Computed values

Q: What does DFT (r2SCAN) give for CoVNb [Amm2]?
A: The nearest-neighbour V–Co distance is 2.40 angstrom, the V–V nearest-neighbor distance is 2.40 angstrom, the Co–Co nearest-neighbor distance is 2.42 angstrom and the nearest-neighbour Nb–Co distance is 2.80 angstrom.

Task: estimate the DFT (r2SCAN) result for SrPa(BO3)2 [R-3].
Answer: nearest-neighbour B–O distance 1.38 angstrom, nearest-neighbour Pa–O distance 2.29 angstrom and nearest-neighbour Sr–O distance 2.55 angstrom

Q: What does r²SCAN+U+rVV10 give for MnNa2Cl5 [Cmcm]?
A: The nearest-neighbour Mn–Cl distance is 2.27 angstrom and the nearest-neighbour Na–Cl distance is 2.70 angstrom.

Q: What does DFT (r2SCAN) give for SnMnNb6 [Pm-3]?
A: The Nb–Nb nearest-neighbor distance is 2.53 angstrom, the nearest-neighbour Nb–Mn distance is 2.91 angstrom and the nearest-neighbour Nb–Sn distance is 2.95 angstrom.

Q: What does DFT (r2SCAN) give for Ga3ZnV4 [Pmna]?
A: The nearest-neighbour V–Ga distance is 2.65 angstrom and the nearest-neighbour V–Zn distance is 2.66 angstrom.

Task: estimate the r²SCAN+rVV10 result for Pb2Fr2S3 [I213].
Answer: nearest-neighbour Pb–S distance 2.64 angstrom and nearest-neighbour Fr–S distance 3.53 angstrom

Task: estimate the DFT (r2SCAN) result for LiMgInCl6 [P-31c].
Answer: nearest-neighbour Mg–Cl distance 2.50 angstrom, nearest-neighbour In–Cl distance 2.53 angstrom and nearest-neighbour Li–Cl distance 2.67 angstrom

Task: estimate the r²SCAN+rVV10 result for CePb2Cs3S6 [C2/m].
Answer: nearest-neighbour Ce–S distance 2.75 angstrom, nearest-neighbour Pb–S distance 2.91 angstrom and nearest-neighbour Cs–S distance 3.44 angstrom